{"formula": "(101) surface of α-cristobalite SiO₂ with 4.9 Q³ silanols/nm²", "case": "band of the C-C stretch of CH bonded to two C and Ru (the lower in wavenumber of 2 such; one mode per cell) at the reacting site before the step O-Ru(C5H5)* + H2O + H2O → O-Ru(OH)* + CpH + H2O (earlier: RuCp2 binds at O-H and loses Cp as CpH), in-plane cell area of 1.6 nm²", "xc": "r2SCAN+rVV10", "average bond length for the stretching mode [Å]": 1.435, "interatomic force constant along the bond axis, from the Cartesian Hessian [eV/Å²]": 27.6, "participation of the named motion in the band [%]": 77}